1. Cu4Mo3WO14 (space group #1): r2SCAN+rVV10 (remark: doubtful: it includes the strain energy of another functional's geometry) enthalpy of formation -1.70 eV per atom
2. Nb2Co5Ir (space group I4/mmm): BEEF-vdW enthalpy of formation -0.21 eV per atom
3. Cd2HgZn2S5 (space group Cm): SevenNet-0 (machine-learned potential) enthalpy of formation -0.59 eV per atom
4. Cs2AgPbBrCl5 (space group #79): r2SCAN meta-GGA enthalpy of formation -1.54 eV per atom